First-principles data

TiSi2 (Fddd), Sb on Si's site, rich limits set by the pure elements or spontaneous vacancies, ignoring other compounds; RPBE on r2SCAN geometries (remark: not checked against measurements); dissolution energy of Sb from bulk Sb (Ti-rich) 0.36 eV; dissolution energy of Sb from bulk Sb (Si-rich) 1.14 eV
amorphous SiO2 between Mo(110) electrodes with 1.8 more O per nm², O atom (bonded to 2 Si at 1.64 to 1.66 Å with an angle of 123°; 2.8 Å from the defect's centre; 3.2 Å into the amorphous SiO2 from the electrode's outer plane) at N on O's site (1.5 Å outside the electrode's outer plane) in a stack; PBEsol ΔSCF on r2SCAN geometries (remark: atoms' shifts narrowly missed their lab check; one small model of the interface; the stack has a lower, rebuilt form; the shift's zero is unsure by a few tenths of an eV); O 1s binding energy shift with respect to the average in defect-free amorphous SiO2 at 3–5.5 Å from the metal -0.50 eV; initial-state term of ΔE_B(O 1s) relative to the mean E_B at 3–5.5 Å from the metal in defect-free amorphous SiO2 0.19 eV; final-state relaxation contribution to the O 1s BE shift relative to the average for atoms 3 to 5.5 Å from the metal in pristine amorphous SiO2 -0.69 eV
non-crystalline In–Ga–Zn oxide with [In]:[Ga]:[Zn] = 4:1:1, O atom (bonded to 5 In; 3.00 Å from the defect) at an O vacancy (charge 0; the missing O was bonded to 3 In and 2 Zn; nearest metals In at 1.5 Å, In at 2.3 Å, In at 2.4 Å, Zn at 2.4 Å and Zn at 2.5 Å); LAK on r2SCAN geometries (remark: such values missed their lab check; a learned potential made the glass); ¹⁷O quadrupolar coupling constant C_Q 0.87 MHz
reaction Hf(N(CH3)2)4* → Hf(N(CH3)2)3* + N(CH3)2* on Si-terminated HfSi(210) (axes b < c < a); RPBE//rev-vdW-DF2 (remark: the reactant is unbound in this method, so this means little); activation energy from the adsorbed reactant 0.25 eV
decomposition of Rh(CH2CHCH2)(CO)2* to Rh(CH2CHCH2)(CO)* + CO* on the (110) face of RhAl terminated by both aluminum and rhodium and carrying 15.8 Al adatoms per square nanometer, supercell area of 1.01 nm²; r2SCAN+rVV10//rev-vdW-DF2 (remark: the same calculation in rev-vdW-DF2 missed its lab check on clean surfaces' barriers; the surface itself rearranges); activation energy from the adsorbed reactant 0.53 eV; E_TS relative to the gas-phase reactant -1.38 eV
reaction IrO(MeCp)* → IrO* + (MeCp)* on Ir(100); RPBE//rev-vdW-DF2 (remark: an adsorbate's ring lies on the surface, and has nearly left its metal); activation energy from the adsorbed reactant 0.24 eV
Ru/Co(0001) (single Ru adatom, 0.25 ML I); RPBE (remark: the same calculation in r2SCAN+rVV10 missed its lab check on metal adatoms; the added element's arrangement is assumed); energy of adsorption from the free atom (negative for stable adsorption) -4.233 eV
ion-pair production in the gas phase (e + Co(OAc)3 → Co(OAc)2⁺ + OAc⁻ + e); ωB97M-V//ωB97X-D3(BJ) (remark: not checked against measurements); 0 K thermochemical limit for the reaction 7.84 eV
the reaction Ru(acac)3* → Ru(acac)2* + acac* on Ru(0001) precovered with 5.0 O per nm², 1.59 nm² cell, acac: acetylacetonate; RPBE//rev-vdW-DF2 (remark: the barrier may be far too high, as the path may not begin at the reactant's lowest pose; DFT didn't follow the whole path; the clean surface's value is doubtful); ΔE_TS relative to the clean surface (gas-phase reference for both) 1.54 eV
*CH3NCH2 → *CH3NCH + *H over Ni(111); rev-vdW-DF2 (remark: not checked against measurements); reaction energy with each species adsorbed separately -0.47 eV
amorphous form of Ga2O3, O atom (of a hydroxyl; neighbours Ga at 1.90 Å (which has 5 O), Ga at 2.10 Å (6 O); H at 0.973 Å; 0.97 Å from the defect) at interstitial H (charge +1; as a hydroxyl; nearest metals Ga at 2.3 Å, Ga at 2.6 Å, Ga at 2.7 Å, Ga at 2.7 Å and Ga at 2.9 Å); r2SCAN with half a core hole (remark: such values missed their lab check; a learned potential made the glass); shift in the O K-edge absorption threshold with respect to the same atom without the defect 1.90 eV; change in oxygen K-edge X-ray absorption centroid energy from that of the same atom without the defect 0.90 eV
Ru(acac)2(CO) adsorbed on Al/Ru-terminated RuAl(110), acac: acetylacetonate; rev-vdW-DF2 (remark: this method missed its lab check); formation energy relative to Ru(s), CH4(g), H2O(g) and H2(g) 9.39 eV
aqueous conversion of [Ru(C6H4O2)2(OH)(H2O)]²⁻ (octahedral, doublet, ligand bound by 4 phenolic O) to [Ru(C6H4O2)2(OH)]²⁻ (square pyramidal, quartet, ligand bound by 4 phenolic O), balanced by liquid water; ligand, in any protonation state: catecholate; PBE0-D3(BJ)/SMD//B3LYP-D4 with no outer waters (remark: not checked against measurements); standard Gibbs energy change at 25 °C 43.0 kJ/mol
hydroxylated monoclinic HfO2(-111) with 2.3 terminal and 2.3 bridging OH per nm², ordered monolayer of the silanetriol C18H40O3Si (O-H* + R-Si(OH)3 → O-Si(OH)2R* + H2O, R = octadecyl), packing density 4.58 molecules/nm², 2 per supercell; rev-vdW-DF2 (remark: this kind of calculation missed its lab check; the silanes aren't cross-linked); monolayer height, measured from the uncoated surface's highest atom to the molecules' highest atom with H omitted 19.2 angstrom
amorphous indium-gallium oxide (1:2 In:Ga), O atom (bonded to 3 In; to 3 In and 1 Ga without the defect; 2.15 Å from the defect) at an O vacancy holding one H (charge +1; as H on metal; the missing O was bonded to 3 In and 1 Ga; nearest metals Ga at 1.9 Å, In at 2.1 Å, In at 2.3 Å, In at 2.7 Å and In at 3.6 Å); DFT-r2SCAN (remark: not checked against measurements; a learned potential made the glass; without the cell's charged background, about 0.2 eV higher per unit of positive charge; with the core hole its sign may differ); O 1s BE shift (initial state only) vs. mean O BE of the defect-free film -0.21 eV; initial-state O 1s core-level binding energy shift relative to the same atom in the defect-free structure 0.07 eV
wurtzite GaN with Be on 12.5% of the cation sites and Ge on 12.5% of the cation sites, stress-free, one quasi-random Ga36Be6Ge6N48 cell; DFT-PBEsol (remark: not checked against measurements); longitudinal acoustic velocity along c (open circuit) 8.05 km/s
the aqueous cleavage of the Si-O bond of Si(C(CH3)3)(CH3)2-OSiH3 (a cluster model of a silylated oxide or low-k film) by HF, 3 further explicit waters, etchant at 1 mol/L, direct path with no adduct; ωB97M-V/SMD//B3LYP-D4 (remark: this method missed its lab check); Gibbs free energy of the reactant complex relative to the separated reactants at 25 °C 25.5 kJ/mol; transition-state free energy at 25 °C for silicon–fluorine bond formation, silicon–oxygen bond cleavage and 4 hydrogen transfers, referenced to infinitely separated reactants 118.4 kJ/mol; relative Gibbs energy of the post-reaction complex (25 °C, separated reactants as zero) 11.5 kJ/mol
diamond-cubic Ge, substitutional P complexed with substitutional P, spin magnetic moments of 1 and 0 μB in charge states +1 and 0, respectively; HISS (remark: the pair isn't bound at some charges); offset ΔQ of the potential energy curve minima for charge states +1 and 0 2.60 amu^½ Å; largest shift in atomic position between the relaxed +1 and 0 charge states 0.14 angstrom
rutile GeO2 (P42/mnm), Sr on Ge's site; DFT-HSE06 (remark: a charge may not be stable); zero-phonon transition energy for electron capture by the q = -1 defect 2.72 eV; relaxation energy for electron capture in charge state -1 1.63 eV; average vibrational quantum for electron capture by a centre of charge -1 69 meV; lower bound on the Huang–Rhys factor S for electron capture in charge state -1 23.8; classical energy barrier to non-radiative electron capture by the defect in charge state -1 0.18 eV; PL peak position for radiative electron capture by the -1 charge state 1.09 eV
non-crystalline In–Ga–Zn oxide with [In]:[Ga]:[Zn] = 5:1:3, O atom (bonded to 3 In and 1 Zn; 2.44 Å from the defect) at an O vacancy (charge +2; the missing O was bonded to 2 In and 2 Zn; nearest metals In at 2.1 Å, Zn at 2.2 Å, In at 2.6 Å, Zn at 2.8 Å and In at 3.4 Å); LAK on r2SCAN geometries (remark: such values missed their lab check; a learned potential made the glass); ¹⁷O quadrupolar coupling constant C_Q 4.09 MHz
gas-phase reaction MoO2Br2 + Si(OH)3(Si(OH)3) → MoO2(Si(OH)3)Br + SiBr(OH)3, second reactant: a molecular model of an oxygen vacancy, which is an Si-Si bond; surface modeled: silica; transition-state theory with Eckart tunneling on PBE0-D3(BJ)//ωB97X-D3(BJ) (ωB97X-V for some structures) (remark: not checked against measurements; another of the model's groups binds in the highest saddle, which may lie too low; a far lower saddle may exist; another path may be far faster); decadic logarithm of the reaction rate constant in cm³ per molecule per second at 100 °C in the high-pressure limit -29.5; decadic logarithm of the reaction rate constant in cm³ per molecule per second at 200 °C in the high-pressure limit -26.9; decadic logarithm of the reaction rate constant in cm³ per molecule per second at 300 °C in the high-pressure limit -25.2; decadic logarithm of the reaction rate constant in cm³ per molecule per second at 400 °C in the high-pressure limit -24.0
clean Ta(110), ordered monolayer of the alkyne C10H18 (R-C≡CH → RCC* + ½ H2, R = octyl); optB88-vdW on rev-vdW-DF2 geometries (remark: not checked against measurements; a small difference, which magnifies errors); ΔE_rxn per additional molecule for a coverage change from 3.72 to 4.35 nm⁻² (exothermic if negative) -4.6 eV; ΔE_rxn per additional molecule for a coverage change from 4.35 to 5.21 nm⁻² (exothermic if negative) -3.4 eV
gas-phase protolysis TiCp(OH)2Cl + H2O → TiCp(OH)3 + HCl; ωB97M-V//ωB97X-D3(BJ); Eckart tunneling coefficient of the highest-lying transition state at 100 °C 1; Eckart tunneling coefficient of the highest-lying transition state at 200 °C 1; Eckart tunneling coefficient of the highest-lying transition state at 300 °C 1; Eckart tunneling coefficient of the highest-lying transition state at 400 °C 1
bare Rh(111), ordered monolayer of the thiol C7H8S (R-SH → RS* + ½ H2, R = benzyl), 3.22 molecules per nm², 1 per cell; optB88-vdW on rev-vdW-DF2 geometries (remark: this kind of calculation missed its lab check; such changes were mostly too negative; noisy by about 0.05 eV); change in work function after coating (Δφ) -1.36 eV
amorphous indium-zinc oxide (2:1 In:Zn), O atom (bonded to 3 In and 1 Zn; 2.73 Å from the defect) at an O vacancy with one H 3.8 Å away (charge -1; as H on metal; the missing O was bonded to 3 In and 1 Zn; the metals nearest to the vacant site are Zn at 1.8 Å, In at 1.8 Å, In at 2.2 Å, Zn at 2.9 Å and In at 3.2 Å); HSE06 on r2SCAN geometries (remark: such values missed their lab check; a learned potential made the glass; it may ionize in a larger cell; metals trap two of the electrons, and in HSE06 such forms are almost never as stable as charge +1); ¹⁷O quadrupolar coupling constant C_Q -2.30 MHz
non-crystalline InGaZnO4 formed by cooling at 3 kelvin per picosecond, Ga atom (bonded to 4 O at 1.80 to 1.92 Å), defect-free quenched configuration #6; DFT-r2SCAN (remark: such values missed their lab check; a learned potential made the glass); gallium-71 quadrupolar coupling C_Q -22.9 MHz; quadrupolar asymmetry parameter η_Q 0.65
heavily sulfur-doped GaP (F-43m, 1.5×10²¹ dopant atoms/cm³ on 6.25% of the phosphorus sites), neutral dopants in a periodic supercell, undoped r2SCAN lattice parameters, without SOC; LAK on r2SCAN geometries (remark: the same calculation in HSE06 missed its lab check); rigid-band conductivity effective mass of the pure host at the same free-electron density 0.431 m_0; unscreened plasma frequency ħω_p (rigid-band model of the undoped host, same electron density) 2.22 eV
(2×1)-reconstructed Si(100) surface with one NH2/H pair on every dimer and all NH2 on the same side of the row, etch step (*Si)2(*SiH)Si(NH2) + HF(g) + HF(g) → (*Si)(*SiH)SiF(NH2) + *SiH + HF(g) (HF breaking the Si-Si back bond, with a second HF as the proton's relay), cell area 1.18 nm²; r2SCAN+rVV10 (remark: not checked against measurements); E_coads (both molecules before reaction, negative when bound) -1.70 eV; overall reaction energy (isolated reactants to isolated products) -0.75 eV; ΔE_rxn (separated reactants → separated products, best site found) -0.95 eV; energy of reaction from infinitely separated reactants to surface-bound products prior to desorption -1.15 eV
YAl3N4 (Cm), Ag-for-Al substitution, ordered alloy, Wyckoff position 2a, neighbors: 4 N, mean distance 1.96 Å, optimal growth conditions for incorporation on this site, element-referenced chemical potentials Ag: 0 eV, Al: -2.23 eV; r2SCAN with HSE06 band edges (remark: the host itself is unstable; the chemical potentials are unsure; not checked against measurements); E_f(q = +2, E_F = E_VBM) 3.10 eV; E_f(q = 0, E_F = E_VBM) 4.13 eV; E_f(q = -1, E_F = E_VBM) 5.22 eV; E_f(q = -2, E_F = E_VBM) 6.79 eV; E_f(q = -3, E_F = E_VBM) 11.41 eV; defect formation enthalpy with the Fermi energy at midgap 3.08 eV
HfC (Fm-3m), Re diffusion via vacancies, substitutional on the Hf site, paired with V_Hf; PBEsol on r2SCAN geometries (remark: not checked against measurements); solute–vacancy binding energy (positive = attractive) 1.08 eV
(10-10) face of AlN, otherwise bare, reaction Zn(C2H5)2(g) + NH2* → NH(ZnC2H5)* + C2H6(g) (exchange with a surface group; the two bonds swap partners) at a surface Al atom, an adjacent N capped with H, A_cell = 1.23 nm²; RPBE//r2SCAN+rVV10 (remark: not checked against measurements; a barrierless path may exist; a higher saddle may lie on the way; a lower path may exist; the saddle covers only a later part of the step); E_a from the initial state of the path 1.04 eV; E_TS relative to the separated reactants -0.18 eV; overall activation energy (maximum energy increase from any state to any later state, including desorption) 1.04 eV
monoclinic ZrO2 (P21/c), O vacancy complexed with a Nb-for-Zr substitution, charge -2, spin 1/2, on the O site with 4 Zr at a mean 2.21 Å, about C1 symmetry, nucleus: Zr with 6 O at 2.11 to 2.24 Å, 3.12 Å from the atom with the most spin; DD-PBE0 on HSE06 geometries (remark: hardly checked against measurements for such a metal; the isotropic part lacks core polarization); ⁹¹Zr anisotropic hyperfine coupling constant b (A∥ = a + 2b) 3.58 MHz